compound	space group	case	functional	remark	formation energy per atom [eV/atom]
GaNbF8 (gallium niobium fluoride)	Cmmm, no. 65	-	WC	doubtful: it includes the strain energy of another functional's geometry	-2.8
V5AgC2 (vanadium silver carbide)	Immm, no. 71	-	r²SCAN	-	-0.3
Cu3AuTe2 (copper gold telluride)	I4_132, no. 214	-	r²SCAN	-	0.1
CuSn2Zn3O6	P4mm	-	DFT-LDA	-	-1.3
Ga4BAs2Sb3	Imm2, no. 44	-	GGA-PBEsol	-	0.0
Au2Cu3	R-3m	-	SOGGA11	doubtful: it includes the strain energy of another functional's geometry	0.0
CdTiN2 (cadmium titanium nitride)	I-42d, no. 122	-	r²SCAN	-	-0.9
MgLaNi2Sb2	P-3m1	-	GGA-PBEsol	-	-0.7
CdSr2MnO5 (cadmium strontium manganese oxide)	Immm, no. 71	-	r²SCAN	not the ground state	-2.2
Hf3MoC4 (hafnium molybdenum carbide)	I4/mmm, no. 139	-	PET-OMAD-S (machine-learned potential)	-	-0.8
Pt-Cd-Ag compound PtCd2Ag2	Cm, no. 8	-	r²SCAN	-	-0.2
Ag-Sn compound AgSn	Pm-3m, no. 221	-	GGA-PBEsol	-	0.1
LiGeBiSe3	P3m1, no. 156	-	rev-vdW-DF2	-	-0.6
C10H22	P-1	-	r2SCAN+D3(BJ)	-	-0.2
SnPt2O6 (tin platinum oxide)	C2/m, no. 12	-	rev-vdW-DF2	-	-1.0
SrMg2O3 (strontium magnesium oxide)	Immm, no. 71	-	r²SCAN	-	-3.0
Pb3Nb2HfO9	P-3m1	-	r²SCAN	-	-2.3
Sc2Ni2Ge3 (scandium nickel germanide)	Cmcm, no. 63	-	HSE	doubtful: it includes the strain energy of another functional's geometry	-0.7
In2Al3As3Bi2	Imm2	-	PET-MAD-S 1.6 (machine-learned potential)	-	-0.3
Na2LiCoH6 (sodium lithium cobalt hydride)	P-3m1, no. 164	-	MACE-MPA-0 (machine-learned potential)	-	-0.3
BaTa4O6 (barium tantalum oxide)	P4/mmm, no. 123	-	revTPSS	doubtful: it includes the strain energy of another functional's geometry	-2.4
InScGe2O7	C2, no. 5	C2 configuration, 33% heteroatomic pairs	r²SCAN	-	-2.3
Co-Pd compound Co4Pd	R-3m, no. 166	FM ordering	GGA-PBEsol	-	0.1
Pt-Au compound Pt3Au	Cmmm, no. 65	-	r²SCAN	-	0.0
MgCd4S3Se2	R3m, no. 160	-	r²SCAN	-	-0.9
Ir-Zn-Ga compound Ir4ZnGa3	R-3m, no. 166	-	optB86b-vdW	doubtful: it includes the strain energy of another functional's geometry	-0.4
Mn3Sn	Fm-3m	-	DFT-LDA	not the ground state; doubtful: it includes the strain energy of another functional's geometry	0.5
Sb4Al3P6As	R3m	-	PET-OMat-S (machine-learned potential)	-	-0.1
Pb2CdSnTe4	Cmmm	-	PET-MAD-S 1.6 (machine-learned potential)	-	-0.4
La2NiCu	Fm-3m	-	SevenNet-0 (machine-learned potential)	-	-0.2
Tl2SeCl4Br2	I4/mmm, no. 139	-	GGA-PBEsol	-	-0.7
BaNa6Sb (barium sodium antimonide)	R-3m, no. 166	-	WC	-	-0.1